V2Te2O7F2 in #2
functional: r²SCAN+U+rVV10
single-crystal elastic constant C45: -6.9 GPa
single-crystal elastic constant C46: 2.8 GPa
single-crystal elastic constant C56: -7.3 GPa